Simulation summary

Within r2SCAN, zirconium (P6$_{3}$/mmc) ((0001)[2$\bar{1}$$\bar{1}$0] shear loading, all other σ$_{ij}$ = 0) is found to have an energy increase ΔE relative to the unsheared crystal at 17.5% shear strain of 60.0 meV/atom, an energy increase ΔE relative to the unsheared crystal at 19.2% shear strain of 69.4 meV/atom and an energy increase ΔE relative to the unsheared crystal at 21% shear strain of 78.3 meV/atom.

GaSb (F-43m) (in tension along [211], other stresses relaxed) was studied in r2SCAN, where its E$_{strain}$ at tensile strain ε = 15% equals 143.2 meV/atom, its E$_{strain}$ at tensile strain ε = 17.5% equals 184.3 meV/atom, its E$_{strain}$ at tensile strain ε = 19.1% equals 211.3 meV/atom, its E$_{strain}$ at tensile strain ε = 20% equals 226.2 meV/atom, its E$_{strain}$ at tensile strain ε = 21.2% equals 246.9 meV/atom and its E$_{strain}$ at tensile strain ε = 22.5% equals 266.7 meV/atom.

Within r2SCAN, pentatitanium trisilicide (P6$_{3}$/mcm) (structure type Mn$_{5}$Si$_{3}$, shear plane (01$\bar{1}$0), shear direction [2$\bar{1}$$\bar{1}$0], other σ$_{ij}$ = 0) (remark: run without spin, though a magnetic state lies lower at the highest stress) is found to have an energy increase ΔE relative to the unsheared crystal at 1.4% shear strain of 0.9 meV/atom, an energy increase ΔE relative to the unsheared crystal at 3.5% shear strain of 5.4 meV/atom, an energy increase ΔE relative to the unsheared crystal at 7% shear strain of 21.7 meV/atom, an energy increase ΔE relative to the unsheared crystal at 10.5% shear strain of 49.2 meV/atom, an energy increase ΔE relative to the unsheared crystal at 14% shear strain of 87.6 meV/atom and an energy increase ΔE relative to the unsheared crystal at 17.5% shear strain of 136.6 meV/atom.

Within r2SCAN, tantalum disilicide (P6$_{2}$22) (C40 crystal, shear plane (0001), shear direction [01$\bar{1}$0], cell otherwise free to relax) is found to have an energy increase ΔE relative to the unsheared crystal at 1.4% shear strain of 1.3 meV/atom, an energy increase ΔE relative to the unsheared crystal at 3.5% shear strain of 8.3 meV/atom, an energy increase ΔE relative to the unsheared crystal at 7% shear strain of 32.7 meV/atom, an energy increase ΔE relative to the unsheared crystal at 10.5% shear strain of 72.5 meV/atom, an energy increase ΔE relative to the unsheared crystal at 14% shear strain of 125.5 meV/atom and an energy increase ΔE relative to the unsheared crystal at 17.5% shear strain of 188.5 meV/atom.

Within r2SCAN, silicon carbide (F$\bar{4}$3m) (under uniaxial compression along [100], all other stress components relaxed) is found to have a strain energy at 24% compressive strain of 526.1 meV/atom, a strain energy at 26% compressive strain of 609.4 meV/atom, a strain energy at 28% compressive strain of 697.4 meV/atom and a strain energy at 30% compressive strain of 790.1 meV/atom.

platinum dialuminide (Fm$\bar{3}$m) (C1 fluorite lattice, fully relaxed shear along [1$\bar{1}$0] on the (110) plane) was studied in r2SCAN, where its energy increase ΔE relative to the unsheared crystal at 1.4% shear strain equals 0.4 meV/atom, its energy increase ΔE relative to the unsheared crystal at 3.5% shear strain equals 2.3 meV/atom, its energy increase ΔE relative to the unsheared crystal at 7% shear strain equals 9.3 meV/atom and its energy increase ΔE relative to the unsheared crystal at 10.5% shear strain equals 21.1 meV/atom.

rhodium silicide (P2$_{1}$3) (B20 structure, shear on the (001) plane in the [110] direction, all other stress components relaxed to zero) was studied in r2SCAN, where its energy increase ΔE relative to the unsheared crystal at 1.4% shear strain equals 0.8 meV/atom, its energy increase ΔE relative to the unsheared crystal at 3.5% shear strain equals 5.0 meV/atom, its energy increase ΔE relative to the unsheared crystal at 7% shear strain equals 19.8 meV/atom, its energy increase ΔE relative to the unsheared crystal at 10.5% shear strain equals 43.8 meV/atom, its energy increase ΔE relative to the unsheared crystal at 14% shear strain equals 75.6 meV/atom and its energy increase ΔE relative to the unsheared crystal at 17.5% shear strain equals 113.7 meV/atom.

Within r2SCAN, hafnium disilicide (Cmcm) (C49 (axes c < a < b), (010)-plane shear along [001], relaxed shear with all other stresses zero) is found to have an energy increase ΔE relative to the unsheared crystal at 19.2% shear strain of 186.8 meV/atom and an energy increase ΔE relative to the unsheared crystal at 21% shear strain of 213.4 meV/atom.